First-principles data

DFT (r2SCAN) predicts that Ag5In4Sn (Cm) has an average distance from the Ag site to the atoms in its nearest-neighbour shell of 2.989 angstrom.